DFT results

Within r2SCAN meta-GGA, Ba2ZrTiO6 [Fm-3m] is found to have a distance to the next valence band of 0.00 eV.
Within r2SCAN meta-GGA, Cs2UO2(P2O7) [Pmmn] is found to have a distance to the next valence band of 0.00 eV.